Within DD-RSH-CAM, Mn at an interstitial site in B3 AlAs (remark: this charge state isn't settled) is found to have a nearest-neighbour distance dNN of Mn (neighbour: As), charge +2 of 2.53 Å, a nearest-neighbour distance dNN of Mn (neighbour: As), charge +1 of 2.52 Å and a nearest-neighbour distance dNN of Mn (neighbour: As), charge 0 of 2.54 Å.